Simulation summary

TaMoN2 (Pmn21) by PBEsol => elastic Debye temperature θ$_D$ 308.9 K